Simulation summary

TiO2(B) (space group C2/m), under uniaxial strain of +1% in the [001] direction / r²SCAN / lowest optical phonon frequency at Γ (imaginary shown as negative) 131.6 cm^-1 / orientationally averaged electronic relative permittivity ε_r,∞ 5.521 / mean long-wavelength refractive index 2.350; vs expt.: unstrained TiO2 (anatase, I41/amd): refractive index = 2.55 (visible); unstrained TiO2 (rutile, P42/mnm): electronic permittivity = 7.37 (weighted mean over directions)